Simulation summary

formula, case, method, remark, result
the reaction RhO* → Rh* + O* on Rh(100), -, r²SCAN+rVV10//rev-vdW-DF2, this method puts whole depositions too far uphill, ΔE of reaction with adsorbates at infinite separation -0.12 eV
the reaction Al(N(CH3)2)2(acac)* → Al(N(CH3)2)(acac)* + N(CH3)2* on Al-terminated Ni2Al3(10-11), acac: acetylacetonate, r²SCAN+rVV10//rev-vdW-DF2, this method puts whole depositions too far uphill, ΔE of reaction with adsorbates at infinite separation -0.30 eV
the reaction Al(CH3)3* → Al(CH3)2* + CH3* on Al-terminated RuAl(100) precovered with 14.9 F per nm², 1.07 nm² cell, r²SCAN+rVV10//rev-vdW-DF2, this method puts whole depositions too far uphill; the surface itself rearranges, ΔE of reaction with adsorbates at infinite separation -0.77 eV
the reaction N2H4* → NH2NH* + H* on Ir(211) precovered with 1.6 (EtCp) per nm², 1.82 nm² cell, rev-vdW-DF2, not checked against measurements, ΔE of reaction with adsorbates at infinite separation -0.71 eV
"decomposition AlH(CH3)I* → AlHI* + CH3* on CuAl(001) in its η2 phase (Al/Cu-terminated, axes b < c < a)", -, rev-vdW-DF2, this method puts whole depositions too far uphill, ΔE of reaction with adsorbates at infinite separation 0.12 eV
reaction N2H4* → 2 NH2* on Ru(10-15) precovered with 1.2 dmbd per nm², "1.69 nm² cell, dmbd: 2,3-dimethylbutadiene", r²SCAN+rVV10//rev-vdW-DF2, not checked against measurements, ΔE of reaction with adsorbates at infinite separation -2.69 eV
otherwise H-covered Ge(001)-2×1 under −1.5% in-plane strain, "reaction Cl* + H* → HCl(g) (recombinative desorption) at neighbouring atoms of two dimers in one row (Ge-Cl and Ge-H), 2.48 nm² surface cell", rev-vdW-DF2//r²SCAN+rVV10, not checked against measurements, "E_rxn to fully separated products 1.91 eV; reaction energy ΔE before by-product desorption, products adsorbed 1.89 eV; desorption energy of the gaseous product 0.02 eV"
reaction Zr(N(CH3)2)4* → Zr(CH3NCH2)(N(CH3)2)3* + H* on Al-terminated D023-ZrAl3(110), -, r²SCAN+rVV10//rev-vdW-DF2, this method puts whole depositions too far uphill, ΔE of reaction with adsorbates at infinite separation -0.31 eV